According to r2SCAN, the (11-22) surface of AlB2-type VB2 (space group P6/mmm) has a vacuum work function of 4.69 eV. In experiments on VB2 (P6/mmm), the work function is 3.95 eV (thermionic emission).
At the PBEsol level, Y8Ir (space group P-3m1) shows a shear modulus μ of 20 GPa and an elastic modulus of 52 GPa.
According to r2SCAN, Ni10CuZn7TlTe2 (space group No. 107) has an E_f of -0.19 eV/atom.
At the r2SCAN+rVV10 level, KY2PaO6 (space group No. 164) shows a volumetric mass density of 6.25 g/cc, an energy above the convex hull of competing phases of 71 meV atom⁻¹ and a cohesive energy of the solid of 6.96 eV/atom.
According to r2SCAN, a (10-1)-oriented surface of Ta4BeSi3As4 (space group No. 6) has an adsorption energy E_ads of F at the r2SCAN level of -2.41 eV.
According to PET-MAD, in a cluster expansion on structures that the potential relaxed and DFT didn't, CaBe2As2 (space group No. 164) (pair: As Be) (remark: or higher) has an order–disorder transition temperature from an MLIP-based cluster expansion of 4000 K and a temperature at which the structure becomes fully disordered in a cluster expansion trained on machine-learning potential energies of 4000 K.
According to r2SCAN, Tl2OsO5 (space group P63/m) has a volume of 17.1 Å³/atom.
According to r2SCAN, InGa3Ge2S2 (space group No. 17) has a volumetric mass density of 4.72 g/cc, an energy above the convex hull of competing phases of 33 meV atom⁻¹ and a cohesive energy of the solid of 3.42 eV/atom.
At the r2SCAN level, the (331) surface of Mg3Cu2Al (space group Fd-3m) shows a surface energy per unit area of 1.22 J m⁻².
At the r2SCAN+U+rVV10 level, a (001)-oriented surface of Cu4O4N (space group No. 2) shows an ionization potential (IP) of 5.17 eV.
At the r2SCAN+U level, Nd2NiO4 (space group No. 139) shows a bulk modulus B0 of 170 GPa.
At the r2SCANh level, wolframite InTaO4 (space group P2/c) shows a calculated smallest valence-to-conduction band separation at the same k-point of 5.37 eV and a volumetric mass density of 8.30 g/cc.